DFT results

As measured, bulk CeCoGe3 (BaNiSn3 type, I4mm) has a band gap of 0 eV (a metal, no gap). At the DFT (r2SCAN) level, a (100) slab of CeCoGe3 (I4mm, no. 107) (d_slab = 4.3 Å) shows a calculated E_gap of 0.00 eV.

According to DFT (r2SCAN), Cd8TeSe4S3 (Cm) has a formation enthalpy of -0.73 eV/atom.

According to r2SCAN+SOC, neutral Ag on the Zr site in ScZrIrAg (F-43m, no. 216) (32-atom supercell) has a DOS near EF (about ±0.4 eV) of 0.630 states/eV per atom.

According to hybrid DFT (HSE06), a (010) slab of In4NP2As (Cm, no. 8) (d_slab = 4.0 Å) has an E_vac − E_CBM of 3.46 eV.